| Crystal | Case | Theory | Remark | Result |
|---|---|---|---|---|
| N₂O on α-cristobalite SiO₂(101) with 2.4 trimethylsiloxy and 2.4 OH groups per nm² | molecular adsorbate, areal density 0.61 nm⁻² | RPBE-D3//r2SCAN+rVV10 | not checked against measurements; one of several forms of this termination; at best metastable, as a reacted form is lower in r2SCAN+rVV10 | Ead (negative values indicate attraction to the surface) -0.27 eV |
| CO adsorbed on Ru(0001)-(2×2)-O with 0.25 ML O in hcp hollows | molecular adsorbate, areal density 0.99 nm⁻² | RPA@PBEsol//r2SCAN+rVV10 | not checked against measurements | Ead (negative values indicate attraction to the surface) -1.49 eV |
| Mg(EtCp)2 adsorbed on hydroxylated α-Al2O3(0001), with 15.3 bridging OH per nm² | molecular adsorbate, areal density 0.73 nm⁻² | rev-vdW-DF2//r2SCAN+rVV10 | not checked against measurements; partly dissociated, with a bond stretched by over 18% | Ead (negative values indicate attraction to the surface) -1.13 eV |
| Hf(NEtMe)4 adsorbed on bare C54-TiSi2(001) | molecular adsorbate, areal density 0.64 nm⁻² | r2SCAN+rVV10 | not checked against measurements; the thin slab distorts; the surface is metastable, as it has a lower form | Ead (negative values indicate attraction to the surface) -2.94 eV |
| Al(CH₃)Cl₂ on the Al-terminated (110) surface of Al₃Ta | - | optB88-vdW//rev-vdW-DF2 | the same calculation in rev-vdW-DF2 missed its lab check | adsorption energy, with more negative values meaning stronger binding -2.00 eV; E_form using solid Al and CH₄, HCl and H₂ gases as references -3.78 eV |
| B₂H₆ on the hydroxylated (111) surface of cubic bixbyite Y₂O₃, 3.1 bridging OH nm⁻² | molecular adsorbate, areal density 0.52 nm⁻² | rev-vdW-DF2//r2SCAN+rVV10 | not checked against measurements; at best metastable, as a reacted form is lower in r2SCAN+rVV10 | Ead (negative values indicate attraction to the surface) -0.46 eV |
| Cl₂(ads) on a-InGaZnO₄, OH site density 6.9 /nm² | molecular adsorbate, areal density 0.86 nm⁻² | HSE06-D3//r2SCAN+rVV10 | not checked against measurements; one small patch, and a learned potential made the glass; the surface is metastable, as it has a lower form | Ead (negative values indicate attraction to the surface) -0.54 eV |
| Ag(111) with adsorbed HCl and no other surface species or termination layer | molecular adsorbate, areal density 0.87 nm⁻² | r2SCAN+rVV10 | this method missed its lab check | Ead (negative values indicate attraction to the surface) -0.24 eV |